Formula, Symmetry, Method, Mean density of states in a window of roughly ±0.2 eV centred on E_F [states/eV per atom]
Ga5AlCu2La2, Amm2, r²SCAN+D3(BJ)-ATM, 0.327